Simulation summary

When BK3O12S3 (space group Ibca) is calculated with r2SCAN, the elastic modulus c11 is 53.8 GPa, the elastic modulus c12 is 13.0 GPa, the elastic modulus c13 is 16.1 GPa, the elastic modulus c22 is 59.0 GPa, the elastic modulus c23 is 17.2 GPa and the elastic modulus c33 is 53.7 GPa.